Simulation summary

Calculations on largely disordered Ru3Lu on amorphous ZrO2 with 4.5 O/nm² between them with r2SCAN (remark: a learned potential made the glass; this method failed its lab check) yield an effective work function of 4.079 eV.
Calculations on TaTe<sub>2</sub>(20-1)/Cu<sub>2</sub>WS<sub>4</sub>(001) with r2SCAN+rVV10 with HSE06 band edges (remark: this method failed a lab check: a barrier's change between two metals on one substrate) yield an electron barrier of 1.00 eV and a hole barrier of 1.30 eV.
Calculations on a ZrNi<sub>2</sub>Si<sub>2</sub> contact to CdS(000-1) with r2SCAN yield an interface energy of 0.33 J/m².
Calculations on an AuSn(10-11)/cubic HfO<sub>2</sub>(111) stack with r2SCAN+rVV10 yield a shortest distance across of 2.17 Å and an interface dipole of 0.51 eV.
Calculations on In0.5Al0.5As/GaAs0.4375Sb0.5625 on InP(110) with HSE06 with spin–orbit coupling yield an electron barrier from the first layer into the second of 0.017 eV, a hole barrier from the first layer into the second of -0.741 eV, a computed first layer's gap of 1.420 eV and a computed second layer's gap of 0.695 eV.
Calculations on a film of HgCdTe<sub>2</sub>(112) [zincblende (110)] on CdZnTe<sub>2</sub>(112) [zincblende (110)], lattice match 4 with r2SCAN+rVV10 with HSE06 band edges (remark: not checked against measurements) yield a valence offset (film less substrate) of 0.17 eV and a conduction offset (film less substrate) of -0.93 eV.
With a dielectric-dependent hybrid with spin–orbit coupling, we obtain for the K<sub>0.5</sub>Ag<sub>0.5</sub>NbO<sub>3</sub>/LaGa<sub>0.25</sub>Sc<sub>0.75</sub>O<sub>3</sub> interface, coherently strained to (001)-oriented K<sub>0.5</sub>Ag<sub>0.5</sub>NbO<sub>3</sub> (remark: this method failed a lab check: barrier for electrons) an electron barrier from the first layer into the second of 3.259 eV.
With r2SCAN, we obtain for Si→Al substitution at the ZrSi<sub>2</sub>(010)/Si(001) junction interface (1.69×10¹⁴ cm⁻²) (remark: an idealized interface; this method failed its lab check) an electron barrier of 0.29 eV and a hole barrier of 0.49 eV.